Simulation summary

According to r2SCAN, MnFeIrSi (F$\bar{4}$3m, cubic) has a V/N of 12.4 Å³/atom.

At the r2SCAN+rVV10 level, C$_{12}$H$_{22}$N$_{10}$O$_8$ (P$\bar{1}$, triclinic) shows a bandgap pressure coefficient α$_P$ of -18.9 meV/GPa, a computed dE_g/d ln V of 0.40 eV, a computed hydrostatic deformation potential of the lowest direct gap (dE/d ln V) of -0.14 eV and a bulk modulus under hydrostatic loading of 21.0 GPa.

According to r2SCAN, Au$_4$Ga$_2$Sn (Cmmm, orthorhombic) has a reflectance at a wavelength of 450 nm of 73 %, a reflectance at a wavelength of 550 nm of 74 %, a reflectance at a wavelength of 633 nm of 79 % and a reflectance at a wavelength of 650 nm of 79 %.

According to r2SCAN+rVV10, Y$_4$SbAsTe$_2$ (P2/m, monoclinic) has a stiffness coefficient c$_{44}$ of 59.1 GPa, a stiffness coefficient c$_{55}$ of 58.0 GPa, a stiffness coefficient c$_{66}$ of 44.7 GPa, a stiffness coefficient c$_{15}$ of -22.0 GPa, a stiffness coefficient c$_{25}$ of 22.1 GPa and a stiffness coefficient c$_{35}$ of -0.3 GPa.